DFT (r2SCAN) predicts that an O atom (bonded to 3 In and 1 Zn; 3.39 Å from the defect) at an O vacancy holding two H (charge +2; as one H on metal and a hydroxyl; the missing O was bonded to 3 In; nearest metals In at 2.0 Å, In at 2.2 Å, In at 2.2 Å, Ga at 3.0 Å and Zn at 3.1 Å) in amorphous oxide with a metal composition of In:Ga:Zn = 4:2:3 (remark: not checked against measurements; a learned potential made the glass; without the cell's charged background, about 0.2 eV higher per unit of positive charge; with the core hole its sign may differ) has a ΔEB(O 1s, initial state) with respect to the pristine-film O average of -0.10 eV and a defect-induced initial-state shift in the O 1s binding energy of the same atom of 0.18 eV.

ωB97M-V//ωB97X-D3(BJ) predicts that gaseous SnMe(OMe)2 (name: dimethoxo(methyl)tin) has a Sn 5p character of the orbital vacated on vertical ionization of 34 %, an O 2p character of the orbital vacated on vertical ionization of 23 %, a Sn 5s character of the orbital vacated on vertical ionization of 21 %, a C 2p character of the orbital vacated on vertical ionization of 12 %, a portion of the vertically ionised orbital falling outside the shells occupied in the free atoms of 4 % and a hole-orbital RMS radius (vertical ionisation) of 2.0 Å.

DFT (r2SCAN) predicts that a Zn atom (bonded to 5 O; 3.85 Å from the defect) at interstitial H (charge -1; as a hydroxyl; nearest metals Zn at 2.2 Å, Zn at 2.4 Å, Zn at 2.4 Å, In at 2.6 Å and Zn at 2.7 Å) in amorphous oxide of In and Zn in the atomic ratio 1:3 (remark: such values missed their lab check; a learned potential made the glass; it may ionize in a larger cell; metals trap two of the electrons, and in HSE06 such forms are almost never as stable as charge +1; includes a lasting rearrangement of the glass) has a ⁶⁷Zn quadrupole coupling C_Q (eQV_zz/h) of -12.6 MHz and a quadrupole asymmetry parameter η of 0.85.

HSE06 on r²SCAN geometries predicts that InGaZnO4 (R3m) with W on 25% of the Ga sites (3.1×10²¹ cm⁻³) (crystal with Ga and Zn in separate layers, periodic array of neutral dopants, at the undoped r2SCAN lattice, site symmetry m, no spin-orbit coupling) (remark: this method missed its lab check; another form is close in energy, and other methods may prefer it; dopant states pin the Fermi level, so the carrier count is an estimate) has a m_opt,∥c (undoped host, RBA, matched electron concentration) of 0.338 m_e and an in-plane (⊥ c) electron optical mass for the rigid-band host at equal carrier concentration of 0.329 m_e.

a collision-limit estimate on PBE0-D3(BJ) with Lindemann falloff predicts that the gas-phase reaction CH2CHC(O)CHCHCCH → CHCCHCHCO + CH2CH (remark: not checked against measurements) has a decadic logarithm of the maximum rate coefficient in s⁻¹ at 300 °C in 100 Pa of N2 of -11.6.

ωB97M-V/C-PCM//B3LYP-D4 gives the Si(OH)3-N(SiH3)2 + NH3 reaction in water (Si–N bond breaking, silicon nitride cluster model) (3 extra explicit H2O, [etchant] = 1 M, associative pathway) (remark: this method missed its lab check; ωB97M-V's Si-N barriers are far below those from measured etch rates) a maximum Gibbs energy rise from the reactants or any minimum to a later transition state at 25 °C of 113.8 kJ/mol and a lg(k/s⁻¹) per bond from Eyring theory at 25 °C and c(etchant) = 1 mol/L of -7.1.

rev-vdW-DF2 gives Al in place of one Ti atom 2.2 Å below the TiN(100) surface (remark: this method missed its lab check on pure metals) a reaction energy ΔE for host + Al(s) → Al-substituted host + Ti(s) of 1.74 eV and a segregation energy relative to the equivalent site 4.2 Å below the surface (negative if this site is favored) of 0.09 eV.

r²SCAN+rVV10 predicts that cation-codoped polar orthorhombic HfO2 containing La (6.25% of cation sites) and Ta (6.25% of cation sites) ((001) film, 0% biaxial strain, Hf28La2Ta2O64 SQS cell, single domain, axis 1 = long axis, axis 3 ∥ P (fluorite reference)) (remark: not checked against measurements) has a d33,f along the film normal of -4.19 pm/V.

r²SCAN+rVV10 predicts that monoclinic (P21/c) HfO2 with La on 6.25% of the cation sites, Sc on 6.25% of the cation sites and compensating vacancies on 3.12% of the O sites (stress-free, one quasi-random Hf28La2Sc2O62 cell) (remark: not checked against measurements) has an energy difference from the polar Pca2_1 phase, E − E(Pca2_1) of -22.9 meV per formula unit.

LAK on r²SCAN geometries gives a Zn atom (bonded to 4 O; 3.54 Å from the defect) at an O vacancy holding two H (charge 0; as two H on metals; the missing O was bonded to 1 In, 1 Ga and 2 Zn; nearest metals Ga at 1.8 Å, Zn at 2.0 Å, In at 2.2 Å, Zn at 2.3 Å and In at 3.6 Å) in amorphous InGaZnO4 cooled from the melt at 270 K/ps (remark: such values missed their lab check; a learned potential made the glass) a ⁶⁷Zn quadrupole coupling C_Q (eQV_zz/h) of 25.0 MHz.

PBE0-D3(BJ)//ωB97X-D3(BJ) predicts that the gas-phase ion-pair formation e⁻ + GeMe2(OH)2 → GeMe(OH)2⁺ + CH3⁻ + e⁻ (remark: not checked against measurements) has a thermodynamic energy threshold E_thr at 0 K of 10.34 eV.

r²SCAN+rVV10 gives the reaction Al(Me2amd)* + F* + H(Me2amd)(g) → Al(Me2amd)2* + HF(g) (Me2amd = N,N'-dimethylacetamidinate) at a top Al atom (originally bonded to 4 F and 2 O) on AlOF (amorphous) (with surface reconstruction, 1.39 nm² surface cell) (remark: not checked against measurements; a state may be metastable; one site of one small amorphous model) a reaction energy of ligand uptake of 1.51 eV.

ωB97M-V//ωB97X-D3(BJ) gives the silylation channel of the gas-phase In(CH3)3 + SiHCl3 reaction leading to In(SiCl3)(CH3)2 + CH4 (remark: not checked against measurements) an enthalpy change from reactants to products at 298 K of -57.9 kJ/mol, a Gibbs free energy change for the reaction at 100 °C and 1 bar of -45.9 kJ/mol, a Gibbs free energy change for the reaction at 200 °C and 1 bar of -41.8 kJ/mol, a Gibbs free energy change for the reaction at 300 °C and 1 bar of -37.5 kJ/mol and a Gibbs free energy change for the reaction at 400 °C and 1 bar of -32.9 kJ/mol.

r²SCAN+rVV10 predicts that a gain peak (mostly the antisymmetric deformation of CH3 bonded to C) in the infrared difference spectrum (after less before, reacting groups only, field normal to the surface, 20 cm-1 line width) of the step O-H* + Si(nPr)Cl3 → O-Si(nPr)Cl2* + HCl on (101) surface of α-cristobalite SiO2 with 4.9 Q³ silanols/nm² (1.6 nm² surface cell) (remark: such values missed their lab check in r2SCAN+rVV10; the product may have lower forms) has a harmonic wavenumber of 1492 cm^-1.

harmonic transition-state theory on optB88-vdW//rev-vdW-DF2 predicts that the reaction Al(N(CH3)2)2(dmap)* → Al(N(CH3)2)2* + dmap* on Al/Ni-terminated NiAl(110) (dmap: 1-dimethylamino-2-propoxide) (remark: the same calculation in rev-vdW-DF2 missed its lab check on barriers) has a decadic logarithm of the forward rate coefficient in s⁻¹ at 200 °C of 1.2, a decadic logarithm of the forward rate coefficient in s⁻¹ at 300 °C of 3.5, a decadic logarithm of the forward rate coefficient in s⁻¹ at 400 °C of 5.0, a common logarithm of the rate constant of the back reaction in s⁻¹ per site, at 300 °C and unit coverages of 7.0 and a log₁₀ of the surface reaction probability per collision from the gas phase at 300 °C of 0.0.

hybrid DFT (HSE06) predicts that the Σ13 (510)[001] symmetric tilt grain boundary in rock-salt MgO (remark: from thin grains and few k-points, so it can be tenths of an eV off) has a calculated bandgap of 5.09 eV, an energy of the highest occupied state relative to the bulk valence-band top of 0.00 eV and a lowest empty level referenced to the bulk CBM of -1.46 eV.